Computed values

When the reaction Si-O + H2O → Si-OH + H-O of one molecule with one Si-O bond in La2Si2O7 (amorphous) (at one 1.61 Å bond chosen for a low-energy saddle point, where the Si under attack has 4 O neighbours and the leaving O has 1 Si and 2 La, its other bonds lying at 115° and 144° to this one) is calculated with PBE0-D3(BJ) on r²SCAN+rVV10 geometries (remark: the same calculation in r2SCAN+rVV10 missed its lab check on reaction energies; a learned potential made the glass; other bonds change too; the search is unsure in glasses with a metal; the attacked bond doesn't fully break), the reaction energy (from the free gas and the empty glass, negative if favourable) is 0.15 eV. We ran PBEsol ΔSCF on r²SCAN+rVV10 geometries on a Cl atom (bonded to Mo; one of 4 alike) of intact adsorbed MoOCl4 on SiO2(0001) (α-quartz, 9.7 geminal silanols/nm²) (areal coverage of 0.70 per square nanometer) (remark: its lab check passed, but had no case like this) and found that its core-level Cl 2p3/2 binding energy (from the vacuum level of the adsorbate-free surface, calibrated to one measured line) is 204.89 eV.